Simulation summary

We ran r2SCAN+rVV10 on MgGa2S4 [No. 82] (temperature: 1000, phases: crystal) and found that its volume of the crystal at 1000 K from ab initio molecular dynamics is 22.46 Å³/atom.